Computed values

PbCdTe2 in R-3m by PET-MAD-S 1.6 (machine-learned potential) → bulk modulus 43 GPa
hexagonal Ag2 Co3 Tm1 in P6/mmm by PET-OMat-S (machine-learned potential) → bulk modulus 119 GPa
CoNiGeSi in Pmn21 by SevenNet-l3i5 (machine-learned potential) → bulk modulus 166 GPa
tetragonal ordered Hf0.5Zr0.5Se2 in I-4m2 by PBE → bulk modulus 42 GPa